Simulation summary

r2SCAN run on AlB2-type titanium diboride (P6/mmm), Sr-for-Ti substitution (Sr_Ti), 1 in 8 finished: a-axis lattice constant = 3.068 Å, c = 3.374 Å, avg. dopant–NN distance (12 neighbors) = 2.542 Å, relative variation of the volume per atom = 7.681 %
PBEsol+SOC run on MoW2Ta (P4/mmm) finished: density of states within about 0.4 eV of the Fermi energy = 0.435 states/eV per atom
PBEsol run on (101)-oriented SnV2 surface (I4/mmm), 9.1 Å film finished: workfunction = 3.4 eV
HISS run on AgBrCl (Cm), sheet, 4 layers finished: calculated band-gap energy = 0.0 eV
HSE06 run on (010)-oriented PdPtLa2Mg4 surface (Amm2), 4.3 Å film (remark: doubtful) finished: workfunction = 2.7 eV
LAK run on Te4O9 (R-3), Pb-for-Te substitution (Pb_Te) (6-fold site), 1 in 8 finished: M_tot per cell = 2 μB, maximum spin magnetic moment on a single atom = 0.194 μB
optB88-vdW run on iridium (Ir), substitutional Co impurity (Co_Ir), 6.25% Co finished: near-EF spin polarization = -1.51 %
PBEsol run on Sn2PbSrO6 (I-42m) (remark: doubtful: the cell and its end members may not have kept one structure) finished: E_mix (ref. SrSnO3 and PbSnO3, both I4/mcm) = -2.386 meV atom⁻¹
SevenNet-l3i5 (machine-learned potential) run on BaPbAl4O8 (Pm) finished: cell volume per atom = 15 A^3/atom
PBEsol run on (110)-oriented AuPtCaSr surface (F-43m), 5.1 Å film finished: surface energy σ = 0.6 J/m²
SOGGA11-X run on Hg4Cd2S3Se3 (Cm) finished: strong-absorption onset (α = 10 μm⁻¹) = 2.868 eV, reflectivity at 589 nm = 20.09 %, optical constant n at 589 nm = 2.625, absorption index k at 589 nm = 0.001, optical constant n at 193 nm = 2.215, absorption index k at 193 nm = 1.009
HSE06 run on (100)-oriented Al2Ru3B2 surface (Cmmm), 7.6 Å film finished: workfunction = 4.4 eV
r2SCAN+rVV10 run on technetium(III) chloride (TcCl3) (R-3m) (remark: doubtful: the cells may be in different spin or electronic states, so their differences needn't come from the stated change) finished: calculated largest Eg near the Fermi energy = 0.777 eV, calculated energy separation between the highest filled and lowest empty states = 0.777 eV
r2SCAN+D3(BJ) run on TaLi3SSe3 (R3m), As-for-Se substitution (As_Se), 1 in 12 finished: M_tot per cell = 1 μB, maximum spin magnetic moment on a single atom = 0.373 μB
r2SCAN run on Au2In2SnSb (P-4m2), Ge substituting for Sb, 1 in 4 finished: density of states within about 0.4 eV of the Fermi energy = 0.389 states/eV per atom
HISS+SOC run on (100)-oriented Co2SrN2 surface (I4/mcm), 12.0 Å film finished: calculated minimum direct energy gap = 0.810 eV
r2SCAN run on (11-20)-oriented CuNiSr2P2 surface (P-6m2), 7.9 Å film finished: calculated band-gap energy = 0.0 eV
PBEsol run on neptunium phosphide (NpP) (Pm-3m) finished: net magnetic moment μ = 1.9 μB/atom
PET-MAD-S 1.6 (machine-learned potential) run on Zr3NbTa2Au4 (Amm2) finished: GH = 46.47 GPa, isotropic Young's modulus in the Voigt–Reuss–Hill (VRH) scheme = 124.8 GPa, highest zone-center phonon frequency of the computed cell = 187.8 cm^-1, E_mix (ref. Nb2TaAu2 and Zr2TaAu2, both I4/mmm) = -5.290 meV atom⁻¹, Poisson's ratio from the Hill-averaged bulk and shear moduli = 0.343, vL (polycrystal) = 3.823 km/s
vdW-DF3-opt1 run on CuIrB (Fdd2), neutral Cu vacancy (V_Cu), 24-atom cell, from the pure elements (remark: doubtful: it includes the strain energy of another functional's geometry) finished: formation enthalpy = 0.9 eV
HSE06 run on cubic zinc monosulfide, Si-for-Zn substitution (Si_Zn), 1 in 16 (remark: doubtful) finished: calculated largest Eg near the Fermi energy = 1.829 eV; vs observed: undoped ZnS (sphalerite, F-43m): band gap 3.6 eV (at Γ)
HSE06+D3(BJ) run on NiFeTe (P-3m1) finished: net magnetic moment μ = 1.3 μB/atom
r2SCAN run on BiIrO4 (P21/c) finished: density of states within about 0.4 eV of the Fermi energy = 0.538 states/eV per atom
LDA run on Ga4Al4PAs7 (R3), neutral Ga vacancy (site 1 of 2), 32-atom cell, from the pure elements (remark: doubtful: it includes the strain energy of another functional's geometry) finished: formation enthalpy = 3.0 eV